First-principles data

crystal, symmetry, case, theory, result
Ti6Rh7Al16, Fm-3m, "(100)-oriented surface, top layer a half layer of Rh, then Ti", DFT-r2SCAN, γ_surf 1.97 J/m²
Zn3Se2S, Cc, substitutional fluorine impurity at the sulfur site (F_S), DFT-HSE06, (1−/1+) transition level above the valence band 2.23 eV; (1−/1+) transition level below the conduction band 0.44 eV